orthorhombic mercury tetraborate in No. 63; MS1; calculated direct gap E_g,dir: 3.536 eV
monoclinic Hg3Zn4Te7 in No. 8; DFT (PBEsol); Hill shear modulus: 19.14 GPa; modulus of elasticity (Hill average): 50.47 GPa; Poisson's ratio from the Hill-averaged bulk and shear moduli: 0.319; aggregate compressional wave velocity V_P: 3.245 km s⁻¹; isotropic aggregate V_S: 1.674 km s⁻¹
orthorhombic ordered Ga0.625Al0.375P in No. 38, uniaxial strain ε = -2% along [001]; HSE06 hybrid DFT; calculated VBM–CBM gap: 2.09 eV
monoclinic Ca3MgGa16 in No. 6; DFT (PBEsol); density: 5.314 g/cm³; mean nearest-neighbor separation: 2.645 Å; cell length a: 6.094 Å; lattice parameter b: 5.880 Å; length of lattice vector c: 10.99 Å; lattice parameter β (conventional cell): 90.04 °
tetragonal FeSiAl in No. 107; PET-OMat-S (machine-learned potential); formation energy from the elements: -0.34 eV/atom
CaMgSb in I4/mmm; r2SCAN meta-GGA; cell length a: 4.462 Å; length of lattice vector c: 16.14 Å; density: 3.849 g/cm³; mean nearest-neighbor separation: 3.124 Å; shortest Sb–X distance (X in the first shell): 3.082 Å; longest Sb bond length in the first coordination shell: 3.234 Å
rhombohedral GaAl6P6Sb in No. 160; r2SCAN meta-GGA; formation energy from the elements: -0.60 eV/atom
tetragonal Cd3SnSe4 in No. 121; r2SCAN meta-GGA; cell length a: 6.303 Å; length of lattice vector c: 12.52 Å; density: 5.154 g/cm³; mean nearest-neighbor separation: 2.695 Å
monoclinic KHCl2 in No. 11; BEEF-vdW; calculated direct gap E_g,dir: 5.034 eV
monoclinic ZnN6 in No. 5, (001) biaxial strain, ε = -3%; PET-MAD-S 1.6+D3(BJ) (machine-learned potential); strain-induced change in total energy: 4.072 meV per atom; mean biaxial stress (tension positive): -1.571 GPa
monoclinic HfNbO4 in No. 12; DFT (PBEsol); formation energy from the elements: -3.06 eV/atom
orthorhombic YInRu2O7 in No. 74; optB88-vdW (remark: not the ground state); DOS within ~0.4 eV of E_F: 0.628 states/eV per atom; spin polarization near the Fermi level: -35.32 %; maximum local spin moment: 1.274 Bohr magnetons